C16H14CdN2O6 in No. 15
functional: r²SCAN+rVV10
mh* (5° from c*): 1.4 m₀
b-axis hole mass mh,b: 2.5 m₀
hole effective mass at 5° from the a axis: 4.5 m₀